r²SCAN predicts that Zn at the Ru(0001)/Ti(0001) coincidence interface (most stable site, one solute atom per 1.01 nm², matched at 16:13 surface cells, rotated by 13.9°, Ti strained by 2.2% and 2.2%) (remark: an idealized interface, with no sites tried inside the Ti) has a r_min(Zn–Ru) measured from the solute of 2.63 Å, a r_min(Zn–Ti) measured from the solute of 2.74 Å and a site volume of the Zn solute from Voronoi tessellation of 14.2 Å^3.